First-principles data

Compound & Space group & Case & Theory & Surface energy γ [J m-2] \\
\hline
tetragonal Ca3BN3(110) surface & P4/mmm & 5.1 Å film & DFT-PBE & 0.6 \\